First-principles data

MACE-MPA-0 (machine-learned potential) predicts that Sn3Si5 (space group R3m) (remark: without LO-TO splitting) has a top zone-centre optical mode of 408 cm^-1.